First-principles data

We ran r2SCAN+rVV10 on initially bare AlN(10-10), after adsorbing 6.5 HF per nm² (0.93 nm² cell) (remark: from a provisional projection) and found that its mean ICOHP of the intact back bonds to N before the modification (surface Al bonded to 1 F of the added atoms) is -6.41 eV and its mean ICOHP of the intact back bonds to N after the modification (surface Al bonded to 1 F of the added atoms) is -5.44 eV.